H-covered Si(001)-2×1, reaction SnCl4(g) + H* → SnCl3* + HCl(g) (exchange with a surface group; the two bonds swap partners) at a surface Ge atom next to Si, 2.36 nm² cell by HSE06-D3(BJ)//r²SCAN+rVV10 (remark: not checked against measurements; a lower path may exist) → activation barrier relative to the adsorbed state 1.28 eV, ΔE‡ measured from the infinitely separated reactants 0.72 eV, reverse reaction barrier relative to the adsorbed product state 1.80 eV, overall activation energy, largest rise from any state to a later one, with desorption included 1.28 eV
Rh(111) with its terrace covered by 6.0 Cl per nm², etch step *RhCl2 + *Cl → RhCl3(g) (the Rh is an adatom, and takes Cl from the terrace), A = 0.99 nm² per surface cell by rev-vdW-DF2//r²SCAN+rVV10 (remark: not checked against measurements; another form of the site takes a further ligand with no barrier; its electronic state is in doubt; r2SCAN+rVV10's magnetism here may be an artefact) → barrier height 0.20 eV, activation energy of the reverse reaction, measured from the adsorbed products 0.27 eV